Simulation summary

With DFT-PBEsol, we obtain for Co5WSi4 (#123) a unit cell dimension a of 2.688 Å, a unit-cell parameter c of 15.01 Å, a crystallographic density Dx of 9.051 g/cm^3, an average nearest-neighbor distance of 2.383 Å and an average distance from W to its 12 nearest neighbors of 2.669 Å.
With DFT-r2SCAN, we obtain for scandium at the yttrium position in a sheet of Y2CI2 (1 out of 14) an electron affinity χ of 4.49 eV.
With N12-SX, we obtain for ordered HgS0.5Te0.5(110) (#122) (d_slab = 6.6 Å) an electron affinity χ of 3.93 eV.
Calculations on tellurium at the arsenic position in ZnSnPAs (#24) (1 out of 8) with DFT-r2SCAN yield a calculated largest Eg near the Fermi energy of 0.635 eV and a calculated energy separation between the highest filled and lowest empty states of 0.000 eV.
Calculations on Ni5GeAs2(001) (#71) (d_slab = 16.8 Å) with HISS yield an electronic density of states near the Fermi level (within about 0.2 eV) of 0.311 states/eV per atom.
With DFT-PBEsol, we obtain for Pd3Au3Cu2 (#71) a volume of 14.6 Å3/atom.
With DFT-r2SCAN, we obtain for rubidium at the barium position in BaAgSeF (#129) (1 out of 8) a unit cell dimension a of 4.361 Å, a unit-cell parameter c of 9.560 Å, an average distance from the dopant site to its 4 nearest neighbors of 2.794 Å and a per-atom volume change ΔV/V0 of 1.131 %.
Calculations on the (101) surface of YbPb (P4/mmm) (13.8 Å film) with r2SCAN+D3(BJ) yield an electronic density of states near the Fermi level (within about 0.2 eV) of 0.392 states/eV per atom.
Calculations on the (010) surface of Co2PtNi3 (Amm2) (6.4 Å film) with DFT-PBEsol yield a WF of 4.74 eV.
Calculations on Fe3RhPd2(100) (#65) (d_slab = 3.8 Å) with PBEsol+SOC yield a γ_surf of 2.23 J/m^2.
Calculations on a neutral titanium-site vacancy in TiW6 (#166) (28-atom host supercell) with r2SCAN+SOC yield an electronic density of states near the Fermi level (within about 0.4 eV) of 0.522 states/eV per atom.
Calculations on neutral interstitial carbon in NbMo8 (#139) (27-atom host supercell) with DFT-PBEsol yield an electronic density of states near the Fermi level (within about 0.4 eV) of 0.647 states/eV per atom.
Calculations on zirconium at the scandium position in Sc3VO6 (#148) (16.7% Zr doping) with DFT-r2SCAN yield a total spin magnetic moment of the cell of 5 Bohr magnetons and a largest atomic spin magnetic moment of 2.127 Bohr magnetons.
Calculations on Zn3Cd2S3Se2 (#71) with DFT-PBEsol yield an electronic density of states near the Fermi level (within about 0.4 eV) of 0.222 states/eV per atom.
With HSEsol, we obtain for the (100) surface of MgIr8 (I4/mmm) (8.2 Å film) an electronic density of states near the Fermi level (within about 0.2 eV) of 0.823 states/eV per atom.
Calculations on Sr8Te3SeH8 (#12) with DFT-PBEsol (remark: doubtful: it relaxed to a cell whose proportions differ from the given one's by over 8%) yield a reciprocal of the direction-averaged inverse hole effective mass of 0.592 mₑ and a ΔH_mix relative to Sr2TeH2 (I4/mmm) and Sr2SeH2 (I4/mmm) of 5.856 meV/atom.
Calculations on magnesium at the copper position in auricupride (AuCu3) (16.7% Mg doping) with OFR2 yield an electronic density of states near the Fermi level (within about 0.4 eV) of 0.302 states/eV per atom.
With DFT-r2SCAN, we obtain for a neutral Nb-on-Fe antisite (next to 6 Fe, 4 Nb and 2 Y) in YNb3Fe8 (P3m1) (36-atom cell) an electronic density of states near the Fermi level (within about 0.4 eV) of 0.792 states/eV per atom, a spin polarization P close to the Fermi level of 14.18 %, a total spin magnetic moment of the cell of 46.9 Bohr magnetons and a largest atomic spin magnetic moment of 2.663 Bohr magnetons.
Calculations on Sr2Ag2PBi(11-20) (#156) (d_slab = 6.9 Å) with DFT-PBEsol yield an average nearest-neighbor distance of 2.762 Å, a film thickness (nucleus to nucleus) of 5.920 Å and a separation of the closest pair of atoms of 2.431 Å.
With DFT-HSE06, we obtain for La3ScO6 (R3) a ΔH_mix relative to La2O3 (R-3c) and Sc2O3 (R-3c) of 26.81 meV/atom.
Calculations on the (001) surface of La3Co (Pnma) (6.5 Å film) with DFT-r2SCAN yield a WF of 2.53 eV.
Calculations on a neutral palladium-site vacancy (site 2 of 2) in Ba5Pd2Sn (#69) (relative to the pure elements, supercell of 32 atoms) with MS1 (remark: doubtful: it includes the strain energy of another functional's geometry) yield a formation energy of 1.23 eV.
With DFT (LDA), we obtain for a (001) film of BiAlO3 (about 10 Å thick (on the ordered crystal's own axes)) an electron affinity χ of 4.25 eV.
Calculations on TiAuAl (F-43m) with PET-OMat-S+D3(BJ) (machine-learned potential) yield a bulk modulus B0 of 123 GPa.
Calculations on Gd2AgZn(110) (#123) (d_slab = 5.1 Å) with DFT-HSE06 yield an electronic density of states near the Fermi level (within about 0.2 eV) of 0.686 states/eV per atom, a spin polarization P close to the Fermi level of 38.67 % and a largest atomic spin magnetic moment of 7.461 Bohr magnetons.
Calculations on antimony at the selenium position (site 3 of 4) in TiSnS2Se2 (#156) (1 out of 16) with DFT (LDA) (remark: doubtful) yield a substitution energy of 0.96 eV.
With PBEsol+DMFT, we obtain for yttrium at the lanthanum position (next to 4 Fe and 10 Sn) in La3Fe2Sn7 (#10) (1 out of 6) a largest paramagnetic-state d-shell local moment at long times of 0.665 Bohr magnetons and a max. d-shell μ_inst of 1.848 Bohr magnetons.
With HSE03, we obtain for V3Ru(001) (#63) (d_slab = 6.3 Å) a WF of 4.75 eV.
Calculations on germanium at the bismuth position in Ti6ZnBi (#200) (1 out of 4) with rev-vdW-DF2 yield an electronic density of states near the Fermi level (within about 0.4 eV) of 1.370 states/eV per atom.
With PET-OMat-S (machine-learned potential), we obtain for a neutral cobalt-site vacancy (site 1 of 3) in Co6NiSi7 (#12) (relative to the pure elements, supercell of 28 atoms) a formation energy of 0.80 eV.
Calculations on TbCuSb2(100) (#129) (d_slab = 4.3 Å) with DFT-r2SCAN (remark: doubtful: the cell isn't fully relaxed) yield a WF of 4.41 eV.
With DFT-r2SCAN, we obtain for K2NaMnCl6 (#87) a unit cell dimension a of 6.885 Å and a unit-cell parameter c of 10.71 Å.